W3Ag (Pm-3m) was studied in GGA-PBEsol, where its E$_f$ equals 0.50 eV/atom.
potassium indium telluride (KInTe$_2$) (I4/mcm) was studied in PET-OMat-S (machine-learned potential), where its E$_f$ equals -0.72 eV/atom.
lithium silver fluoride (LiAgF$_2$) (R$\bar{3}$m) was studied in GGA-PBEsol, where its E$_f$ equals -1.95 eV/atom.
Within GGA-PBE, Ag6AsNO8 (P23) is found to have an E$_f$ of -0.25 eV/atom.
lanthanum yttrium selenide (LaY$_3$Se$_4$) (Pm$\bar{3}$m) was studied in GGA-PBE, where its E$_f$ equals -1.81 eV/atom.
Within SevenNet-l3i5 (machine-learned potential), the Li-Ir compound LiIr (P$\bar{6}$m2) is found to have an E$_f$ of -0.26 eV/atom.
Within PET-OMat-S+D3(BJ) (machine-learned potential), a 2D slab of ordered W$_{0.5}$Mo$_{0.5}$Se$_2$ (Pmma) (1 layer) is found to have an E$_f$ of -0.51 eV/atom.
Al3InO6 (R3) was studied in RPBE (remark: doubtful: it includes the strain energy of another functional's geometry), where its E$_f$ equals -2.39 eV/atom.